Al on Ga's site next to Ca on Ga's site in wurtzite GaN (space group P63mc) (charge -1) was studied in r²SCAN (remark: such values missed their lab check), where its N 1s binding energy shift relative to defect-free bulk in the initial-state approximation (single atom 3.5 Å from the defect centre) equals -0.18 eV and its N 1s binding energy shift relative to defect-free bulk in the initial-state approximation (single atom 3.7 Å from the defect centre) equals -1.39 eV.